Simulation summary

platinum dialuminide (space group Fm$\bar{3}$m), one I atom captured by the Pt monovacancy by PBEsol on rescaled r2SCAN geometries (remark: not checked against measurements; the lowest interstitial has a host atom off its site, which may take a high barrier to reach; in the undisturbed crystal it would dissolve less, bind to vacancies much more strongly and perhaps move faster) -> log10 of the vacancies per host atom needed to trap half of the I (100 °C) -31.1, log10 of the vacancies per host atom needed to trap half of the I (400 °C) -17.1, log10 of the vacancies per host atom needed to trap half of the I (800 °C) -10.6
WN (space group Pm-3m), La migration by the interstitial mechanism by PBEsol on r2SCAN geometries (remark: not checked against measurements; a lower resting form isn't counted; a structure wasn't relaxed in its final electronic state; a lower path may be missing) -> migration barrier (in all three dimensions) 5.69 eV, solution energy at the highest saddle (against bulk La) 8.91 eV
α-Al2O3 (space group R-3c), Zn on Al's site next to Zr on Al's site, in its lowest form at each charge by HSEsol (remark: the supercell may bias an open shell's anisotropy; not checked against measurements) -> lowest principal value of the elastic dipole (positive if it expands the crystal) (charge +1, Fermi level at the valence band top) 23.2 eV, middle principal value of the elastic dipole (positive if it expands the crystal) (charge +1, Fermi level at the valence band top) 25.5 eV, highest principal value of the elastic dipole (positive if it expands the crystal) (charge +1, Fermi level at the valence band top) 27.6 eV
iridium monosilicide (space group Pnma), one He atom captured by the Ir monovacancy, He next to 6 Si and 4 Ir by DFT (r2SCAN) -> Bader charge of He -0.11 e, Bader volume of He 5.2 Å³